Simulation summary

| compound | symmetry | system | functional | result |
|---|---|---|---|---|
| Si₃C | P3m1 | at 5 GPa | WC | density of states within about 0.2 eV of the Fermi level 0.266 states/eV per atom; mean Fermi velocity 6.133 10⁵ m/s |
| Au₂Cs₆IBr₃ | C2 | - | WC | mean electron mass 0.59 m_e |